## trigonal Au9CdIn2 (P-3m1)
MACE-MPA-0 (machine-learned potential) results
remark: without LO-TO splitting
highest-frequency Γ mode without LO–TO splitting: 126 cm^-1

## trigonal ordered Hf0.75Zr0.25Se1.25Te0.75 (P3m1), at the lattice parameters of Hf3TiSe5Te3
rVV10 results
N(E) within ~0.4 eV of EF: 0.260 states/eV per atom

## orthorhombic Ag2HfSe3 (Imm2)
DFT (PBEsol) results
bulk modulus: 53 GPa

## PbPtWO6 (P312)
hybrid DFT (HSE06) results
lowest zone-center optical phonon frequency (negative if imaginary): 33.39 cm^-1